Simulation summary

| formula | symmetry | method | conduction-band effective mass [mₑ] |
|---|---|---|---|
| AlInZn3S6 | R3, No. 146 | PBEsol+D3(BJ) | 0.21 |